DFT results

2H-MoS2 (space group P63/mmc), vacancy of S, 2H polytype, at the measured lattice, charge 0, atom: Mo with 5 S at 2.36 to 2.39 Å, 2.4 Å from the defect; r2SCAN ΔSCF (remark: such values missed their lab check, which had only other elements); Mo 3d BE shift vs. pristine crystal -0.13 eV; Mo 3d initial-state CLS vs. defect-free bulk -0.04 eV; screening contribution to the Mo 3d binding-energy shift with respect to the pristine crystal -0.09 eV
4H-SiC (space group P6<sub>3</sub>mc), substitutional Mo on the Si site, 4H polytype, charge +2, on the Si site with 4 C at 1.89 to 1.90 Å, atom: Mo with 4 C at 1.94 to 1.96 Å, part of the defect; PBEsol ΔSCF on r2SCAN geometries (remark: such values missed their lab check, which had only other elements; less sure, as charge may have moved towards the hole); Mo 3d XPS chemical shift vs. interstitial Mo (q = 0) 3.86 eV
alpha-Al2O3 (space group R-3c), Mo on Al's site, charge +3, atom: Mo with 6 O at 1.83 to 1.99 Å, part of the defect; PBEsol ΔSCF on r2SCAN geometries (remark: such values missed their lab check, which had only other elements; less sure, as charge may have moved towards the hole); Mo 3d XPS chemical shift vs. interstitial Mo (q = 0) 9.12 eV
Mo(110)/m-HfO<sub>2</sub>(010)/Mo(110) (+5.6 O/nm²), Mo atom (bonded to 10 Mo at 2.58 to 3.21 Å and 2 Hf at 3.18 to 3.65 Å; 2.0 Å from the defect's centre; in the electrode's outer plane) at an O vacancy (1.9 Å into the monoclinic HfO2(010) from the electrode's outer plane) in a stack; r2SCAN ΔSCF (remark: atoms' shifts narrowly missed their lab check; one small model of the interface); change in the same atom's Mo 3d binding energy on introducing the defect -0.31 eV
2H-WSe<sub>2</sub>, Mo-vacancy pair (Mo<sub>W</sub>–Va<sub>Se</sub>), 2H polytype, at the measured lattice, charge 0, atom: Mo with 5 Se at 2.49 to 2.53 Å and 2 W at 3.09 Å, part of the defect; PBEsol ΔSCF on r2SCAN geometries (remark: such values missed their lab check, which had only other elements); Mo 3d core-level binding energy shift relative to substitutional Mo on the W site in charge state 0 -0.01 eV
amorphous SiO2 on monolayer MoS2, Mo atom (bonded to 6 S at 2.38 to 2.39 Å; 3.1 Å into the monolayer MoS2 from the interface) in a stack; HSE06 ΔSCF on HSE06+D3(BJ) geometries (remark: atoms' shifts narrowly missed their lab check; one small model of the interface); core-level Mo 3d binding-energy shift (relative to the mean line inside the monolayer MoS2) 0.00 eV
Mo(110)/a-Al<sub>2</sub>O<sub>3</sub>/Mo(110) (+6.2 O/nm²), Mo atom (bonded to 2 O at 2.06 to 2.23 Å and 7 Mo at 2.60 to 3.25 Å; 2.9 Å from the defect's centre; in the electrode's outer plane) at a Mo vacancy (0.3 Å outside the electrode's outer plane) in a stack; PBEsol ΔSCF on r2SCAN geometries (remark: atoms' shifts narrowly missed their lab check; one small model of the interface; the stack has a lower, rebuilt form); change in the same atom's Mo 3d binding energy on introducing the defect -0.13 eV; initial-state contribution to the Mo 3d core-level shift relative to the same atom without the defect -0.09 eV; final-state (screening) contribution to the Mo 3d binding energy shift relative to the same atom in the defect-free structure -0.04 eV